According to HSE06, Co_Ga in monoclinic InGaZnO4 (P2/m) (Ga and Zn ordered in rows, charge 0, spin 2, about Cs symmetry, nucleus: Zn with 4 O at 1.98 to 2.01 Å, 3.34 Å from the atom with the most spin, mean of 2 alike) (remark: the isotropic part lacks core polarization) has an isotropic hyperfine coupling constant of ⁶⁷Zn of 0.80 MHz and a ⁶⁷Zn anisotropic hyperfine constant b (A∥ = a + 2b) of 0.28 MHz. At the r²SCAN on HSE06 geometries level, the (N_O + N_O) complex in ZnO (charge +1, spin 1/2, about C1 symmetry, nucleus: Zn with 3 O at 1.91 to 1.93 Å and 1 N at 2.10 Å, 2.1 Å from the atom with the most spin) (remark: this charge is never the stable one; the isotropic part lacks core polarization) shows an isotropic hyperfine coupling constant of ⁶⁷Zn of 19.3 MHz and a ⁶⁷Zn anisotropic hyperfine constant b (A∥ = a + 2b) of 3.03 MHz.